Computed values

Ca2P2Se6 in R-3, No. 148; r²SCAN+rVV10; layer thickness z_max − z_min from atomic coordinates: 3.51 Å; strain ε of the layer when freed from the bulk: -0.2 %; bulk layer spacing d: 6.72 Å; shortest interlayer contact: 3.84 Å
C in Immm, No. 71; r²SCAN+rVV10; layer thickness z_max − z_min from atomic coordinates: 6.86 Å; strain ε of the layer when freed from the bulk: -0.3 %; bulk layer spacing d: 7.50 Å; shortest interlayer contact: 3.18 Å